DFT results

Q: What does Boltzmann equation in r2SCAN give for NiZrGe [P-62m, hexagonal] (remark: without scattering by electrons; metallic, and in good metals electrons carry most of the heat; the lattice part leaves out scattering by electrons, so may be too high)?
A: The lattice thermal conductivity anisotropy ratio κ_max/κ_min at 300 K (BTE, r2SCAN) is 2.38, the smallest principal value of the lattice thermal conductivity tensor at 300 K from the Boltzmann transport equation with r²SCAN is 3.31 W/(m·K) and the Tr(κ_L)/3 (r2SCAN, T = 300 K) is 4.8 W/(m·K).